DFT results

Formula	Space group	Functional	Remark	V_O hopping barrier E_mig for the easiest percolating pathway [eV]
GeMoO4	#109	r2SCAN+U (on a learned potential's structures, which DFT didn't relax again where its forces were small, with any size correction from that potential's own relaxations)	here with no correction for the supercell's size	0.69